Computed values

calcium-ferrite-type CaCo2O4
functional: r²SCAN+U
magnetic moment: 0.00 μ_B/atom

BeCN2 [Pmmn]
functional: r²SCAN+rVV10
ΔHf: -0.53 eV per atom